First-principles data

- Bi2S2ICl(010) slab (Pmm2, #25): r²SCAN+D4 surface energy 0.25 J/m²
- SnSe2(112) slab (I4/mcm, #140): r²SCAN+rVV10 surface energy 0.27 J/m²
- CaPdCu (Imma), (112) surface: r²SCAN surface energy 1.10 J/m²
- GaMg2SbN4(120) slab (Pmn21, #31): r²SCAN+rVV10 surface energy 1.65 J/m²